DFT results

crystal; space group; method; computed band-gap energy [eV]
MnCo₃Pd; Imm2, orthorhombic; HISS; 0.00